DFT results

| compound | space group | method | density of states within about 0.2 eV of the Fermi level [states/eV per atom] |
|---|---|---|---|
| PbCdTe$_{2}$ | P4/mmm | vdW-DF-C09 | 0.355 |